Computed values

Pt3Ag2Au4 (C2/m)
functional: r2SCAN+rVV10
volumetric mass density: 18.01 g/cm^3
energy relative to competing phases: 6 meV per atom
atomisation energy per atom: 4.48 eV atom⁻¹
electronic DOS g(EF): 0.37 per eV per atom

Ba7Bi7O18 (No. 2)
functional: r2SCAN+U
volumetric mass density: 7.61 g/cm^3
energy relative to competing phases: 41 meV per atom

La4Y2O9 (C2/m)
functional: HSE06
calculated E_gap: 4.98 eV

Ba3NTe (Pm-3m), (100) surface
functional: r2SCAN
E_surf: 0.15 J/m2

PtZr4C2Cl3 (No. 166)
functional: r2SCAN
average volume per atom: 18.7 Å3/atom

Na2CuSbSe4 (No. 82)
functional: HSE06
total magnetic moment per atom: 0.00 μB/atom

TaN (Amm2)
functional: r2SCAN
shear elastic modulus: 230 GPa
elastic modulus (E): 565 GPa
expt.: TaN (ε, P-62m): Young's modulus 575.65 GPa (293 K)

CdBeS2 (No. 33)
functional: r2SCAN+rVV10
total magnetic moment per atom: 0.00 μB/atom